DFT results

crystal; space group; case; functional; net magnetic moment μ [Bohr magnetons per atom]
NiPtCo6; P4/nmm; same cell size and shape as NiPtCu6; DFT-PBEsol; 1.41
BaVAs2O8; C2/m; at a pressure of 15 GPa; r2SCAN-L; 0.08